Calculated properties

bare (110)-oriented NiAl surface, ordered monolayer of the alkyne C14H26 (R-C≡CH → RCC* + ½ H2, R = dodecyl)
functional: rev-vdW-DF2
remark: this kind of calculation missed its lab check
grafting density that minimizes the energy per molecule (candidates 3.46 and 4.33): 4.33 molecules/nm²

iridium (Ir) (space group Fm-3m), free-standing [100] nanowire (d = 2.04 nm), 88-atom repeat unit
functional: DFT-r2SCAN
N_broken/N_bulk for bonds no longer than 3.27 Å in the ideal cut: 13 %
undercoordinated atom fraction (as cut, before relaxation): 41 %

dimerized Si(100) (2×1) fully covered by OH/H pairs, one per dimer, with the OH groups in line along one side of the row, Sn atom (in C6H18N3Sn; bonded to 3 N, and to O of the surface) of the adsorbed product of the step O-H* + Sn(NMe2)4 → O-Sn(NMe2)3* + HNMe2, at a coverage of 0.85/nm²
functional: HSE06 ΔSCF on r²SCAN+rVV10 geometries
remark: its lab check passed, but had no case like this; the surface is metastable, as it has a lower form; its calibration, in a metal, may not carry over; the product may have lower forms; less sure, as electrons probably drifted into a level that the hole pulls down
BE(Sn 3d5/2) relative to E_vac of the surface prior to adsorption (single-line experimental calibration): 491.56 eV

RuCl₂(CO)₃ adsorbed on NH-precovered Ru(0001) with 7.9 NH per nm², simulation cell of 1.02 nm² in the surface plane
functional: RPBE//rev-vdW-DF2
remark: the same calculation in rev-vdW-DF2 missed its lab check on clean surfaces; the layer rearranges into a higher form than its reference, and a lower one may exist
adsorption energy (negative values indicate binding): -0.45 eV

magnesium monoxide (MgO) (space group Fm-3m), vanadium replacing magnesium, most favourable atomic arrangement for each defect charge
functional: DD-r²SCAN
remark: the supercell may bias an open shell's anisotropy; not checked against measurements
isotropic elastic dipole in charge state +1 with the Fermi level at the VBM (positive for lattice expansion): 0.7 eV

wurtzite GaN (space group P63mc), As on N's site next to Li on Ga's site, charge 0, atom: As with 3 Ga at 2.34 to 2.35 Å, 1 Li at 2.39 Å and 3 N at 2.82 to 2.89 Å, part of the defect
functional: r²SCAN ΔSCF
remark: such values missed their lab check; HSE06 may give another structure; less sure, as charge may have moved towards the hole
ΔE_B(As 3d) relative to As_Ga (q = +2): -4.37 eV
final-state component of the As 3d CLS (vs. As_Ga with q = +2): -0.65 eV

the reaction Co(tmeda)Cl2* → Co(tmeda)Cl* + Cl* on Si-terminated CoSi2(111) precovered with 2.7 N(CH3)2 per nm², 1.49 nm² cell, tmeda: tetramethylethylenediamine
functional: harmonic transition-state theory on optB88-vdW//rev-vdW-DF2
remark: the same calculation in rev-vdW-DF2 missed its lab check on clean surfaces' barriers; only an estimate, as no saddle converged; may be too fast, as any rise to the separated fragments isn't counted
log10 of the reactive uptake coefficient at 300 °C, excluding site blocking by the layer: 0.0

slab model of the orthorhombic Pca21 HfO₂ (111) surface (free-standing, 6 cation layers), polar c axis, 1 OH⁻ and 1 H⁺ on the positive and negative faces respectively, doping 2 La_Hf and 1 O vacancy per 45 Å², dopants at the negative-face surface cation layer
functional: PBEsol on r²SCAN+rVV10 geometries
remark: not checked against measurements; includes a lasting rearrangement of the host
E_sol (from h-La₂O₃, releasing m-HfO₂): -0.656 eV per La